DFT results

Compound  Symmetry  Case  Method  Remark  Result
CeO2  -  (111)-oriented film, about 9 Å thick  PBEsol  -  calculated smallest direct gap 1.988 eV
Cu6Sr2As5  I4/mmm, tetragonal  -  PBEsol  -  volume 17.4 Å³ per atom
Ga4InP3As2  I-4m2, tetragonal  neutral phosphorus-site vacancy (V_P) (site 2 of 2), 30-atom cell, from the pure elements  HSE06  doubtful: it includes the strain energy of another functional's geometry  formation energy 4.03 eV
Be2Hf  P6/mmm  -  SCAN+rVV10  -  volume 12.8 Å³ per atom
zircon-type ZrSiO4  -  ruthenium substitutional on silicon (Ru_Si), 1 in 8  TM  -  net spin moment of the cell 0.000 μB; largest spin moment on one atom 0.000 μB
delta3-MoN  -  germanium substitutional on molybdenum (Ge_Mo) (site 1 of 2), 1 in 16  HSE06  doubtful: a reported test of magnetic order or of stability may not show what is said of it  substitution energy 4.88 eV
LaNiAl4Ge2  R-3m  neutral La vacancy, 32-atom cell  HISS  -  density of states within about 0.4 eV of the Fermi level 0.259 states/eV per atom
FeTi3  Pm-3n, cubic  -  AM05  -  density of states within about 0.4 eV of the Fermi level 1.687 states/eV per atom
Ni2Pt3CoFe2  Pmmm, orthorhombic  manganese substitutional on iron (Mn_Fe), 1 in 8  PET-OMat-S (machine-learned potential)  -  substitution energy -0.27 eV
Al8ZnNi6  R-3, rhombohedral  -  r2SCAN  doubtful  density of states within about 0.4 eV of the Fermi level 0.321 states/eV per atom
Zn2CdMgTe4  Pm, monoclinic  neutral zinc on the cadmium site (Zn_Cd), 32-atom cell  HSE06  -  calculated widest gap near the Fermi level 1.992 eV; calculated gap between filled and empty levels 1.992 eV
Ag2CuAu  P4/mmm, tetragonal  -  HISS  -  volume 16.3 Å³ per atom